Simulation summary

[r²SCAN] CuPdBa₂ (space group P2₁/m): atomic volume = 31.6 Å³ per atom
[r²SCAN+rVV10] TiHf₃CaSe₈ (space group R-3m): atomic volume = 25.3 Å³ per atom
[r²SCAN] Sc3AgN (space group Imma): atomic volume = 17.1 Å³ per atom
[r²SCAN+rVV10] KPHSe₃ (space group C2/m): atomic volume = 24.9 Å³ per atom